First-principles data

Ag2Cu3Al8 [Cmmm], (110) surface, 6.8 Å film / r2SCAN / computed band gap: 0.00 eV
MnCoPdNi [P4₂/mmc, tetragonal] / r2SCAN / density of states within about 0.4 eV of the Fermi level: 0.570 states/eV per atom / spin polarisation near the Fermi level: -49.34 % / largest spin moment on one atom: 3.880 μB
Zr₂Co₂Al (100) surface [Immm, orthorhombic], 6.0 Å thick layer / HSE06 / computed band gap: 0.00 eV
chromium disilicide [Fddd, orthorhombic] / r2SCAN / energy of formation: -0.19 eV per atom [lab value: CrSi2 (P6222): formation enthalpy = -23.1 kcal/mol, or -0.334 eV/atom (298 K)]
tetragonal silicon(IV) sulfide, point defect Sn(Si), substitution level 1/16 / HSE06 / lattice constant a: 5.624 Å / lattice constant c: 8.732 Å / mean distance from the doped site to its 4 nearest neighbours: 2.397 Å / change in volume per atom: 1.837 %
MgCd₂HgTe₄ [Pm, monoclinic], point defect V(Te)⁰ (next to 1 Cd, 1 Hg and 2 Mg), supercell size: 32 atoms, reference: pure elements / r2SCAN / defect formation energy: 2.24 eV
Cd₆SeTe₅ [P1, triclinic], point defect Oᵢ⁰, supercell size: 24 atoms, reference: pure elements / r2SCAN / defect formation energy: -0.13 eV
Rb₃As₂ (110) surface [C2/c, monoclinic], 12.6 Å thick layer / PBEsol / surface energy: 0.21 J/m²
KNaCdSnS₄ (100) surface [I4̄, tetragonal], 10.5 Å thick layer / SCAN+rVV10 (remark: doubtful: it includes the strain energy of another functional's geometry) / surface energy: 0.44 J/m²
MgZr₃Co₄ [C2/m, monoclinic] / r2SCAN / volume: 15.7 Å³ per atom
Zr₂BiO₂ (101) surface [I4/mmm, tetragonal], 10.6 Å thick layer / r2SCAN / density of states within about 0.2 eV of the Fermi level: 0.362 states/eV per atom
TiMoS₂Se₂ [P3m1, trigonal], point defect P(S) (next to 3 Ti), substitution level 1/8 / rVV10 / density of states within about 0.4 eV of the Fermi level: 0.282 states/eV per atom
Ag3Cu2Al2 [R3m], (11-20) surface, 7.0 Å film / PBEsol / computed band gap: 0.00 eV
TaRh2 [I41/amd], (001) surface, 6.0 Å film / HSE06 (remark: doubtful: it includes the strain energy of another functional's geometry) / surface energy: 2.86 J/m²
In₆Ga₂Te₆SeS [P1, triclinic] / r2SCAN (remark: doubtful: it includes the strain energy of another functional's geometry) / energy of formation: -0.36 eV per atom
VTe₂H [R3m, rhombohedral], sheet, 3L / LDA / ionization potential: 5.11 eV
V2RhC [R3m], (11-20) surface, 5.7 Å film / BEEF-vdW / density of states within about 0.2 eV of the Fermi level: 0.979 states/eV per atom
LaScRhSi₂ [I4̄m2, tetragonal], point defect Al(Si), substitution level 1/10 / HSE06 / density of states within about 0.4 eV of the Fermi level: 0.317 states/eV per atom
Sc2MoSi2 [P4/mbm], (100) surface, 10.0 Å film / r²SCAN+SOC (remark: doubtful: it includes the strain energy of another functional's geometry) / surface energy: 2.33 J/m²
MgCd2ZnSe4 [P3m1], (11-20) surface, 10.5 Å film / HISS / electron affinity: 3.73 eV
Ga₆Al₂Se₅S₃ [P3m1, trigonal], point defect P(S) (site 2 of 3), substitution level 1/9 / rVV10 (remark: doubtful) / net spin moment of the cell: 0.125 μB / largest spin moment on one atom: 0.041 μB
Hf₂Sn₂S₃Se₅ [P3m1, trigonal], point defect V(Hf)⁰ (next to 6 Se), supercell size: 36 atoms, reference: pure elements / PBEsol (remark: doubtful: it includes the strain energy of another functional's geometry) / defect formation energy: 7.34 eV
Au₂CuSn₄ [C2/m, monoclinic] / r²SCAN+D3(BJ)-ATM / density of states within about 0.4 eV of the Fermi level: 0.366 states/eV per atom
Zn₂GeSi₂O₈ [C2/m, monoclinic] / rigid-ion Morse (force field) (remark: doubtful: it relaxed to a cell whose proportions differ from the given one's by over 8%) / volume: 10.2 Å³ per atom
Ca₃Y (110) surface [P4/nmm, tetragonal], 8.0 Å thick layer / PBEsol / surface energy: 0.61 J/m²
niobium(III) nitride [P6̄2m, hexagonal], point defect Mo(Nb) (3-fold site), substitution level 1/18 / MACE-MPA-0 (machine-learned potential) / substitution energy: 1.03 eV
YPd₈Ga₄ [C2/m, monoclinic], point defect In(Ga), substitution level 1/8 / PBEsol (remark: doubtful: it relaxed to a cell whose proportions differ from the given one's by over 8%) / substitution energy: 0.82 eV
Ba2Cu3O5 [Cmmm], (100) surface, 5.9 Å film / MACE-MPA-0 (machine-learned potential) / surface energy: 0.63 J/m²
BaSrPd₂Zn₂ [P3̄m1, trigonal], point defect V(Pd)⁰, 24-site supercell / PBEsol / density of states within about 0.4 eV of the Fermi level: 0.453 states/eV per atom
cubic Sc2O3 [Ia-3], Lu substituting for Sc (site 1 of 2), 1 in 16 / r2SCAN / lattice constant a: 9.869 Å / mean distance from the doped site to its 6 nearest neighbours: 2.199 Å / change in volume per atom: 1.017 %
NbFeNiGa [I-4m2], Zn substituting for Fe, 1 in 8 / PBEsol / density of states within about 0.4 eV of the Fermi level: 0.724 states/eV per atom / net spin moment of the cell: 0.044 μB
Ga5SnP2As2Sb2 [Cm], far pair / LDA (remark: doubtful: it includes the strain energy of another functional's geometry) / interaction energy of the pair (negative for attraction): -0.093 eV